First-principles data

crystal & space group & case & theory & volume [Å³ per atom] \\
\hline
Mg2NiAg3 & R-3m & - & TM & 17.3 \\
Mg2Rh & P-3m1 & - & MS1 & 16.4 \\
BiInRb$_{2}$Cl$_{6}$ & R3, no. 146 & - & PET-MAD-S 1.6 (machine-learned potential) & 35.0 \\
InCsSe & C2/m, no. 12 & - & AM05 & 41.4 \\
GaNi$_{2}$Pd & P4/mmm, no. 123 & +0.8% (110) biaxial strain & AM05 & 12.3 \\
Be1 Cd1 Ge1 O1 S3 & P1 & +2% biaxial strain in the (010) plane & DFT-r2SCAN & 19.2 \\
NbS2H & R3m & - & HSE06+D3(BJ) & 13.9 \\
AuPtBa$_{2}$ & Amm2, no. 38 & - & N12 & 31.1 \\
MoTa$_{2}$N$_{3}$ & R32, no. 155 & uniaxial strain ∥ [0001]: +1% & r2SCAN+SOC & 10.6 \\
CuCd$_{2}$Pt$_{3}$ & P-3m1, no. 164 & - & WC & 15.7 \\
InHgAgS$_{3}$ & Cm, no. 8 & - & HISS+SOC & 24.7 \\
CsK2Cu3As2 & R-3m & at 4 GPa & B3LYP & 24.8 \\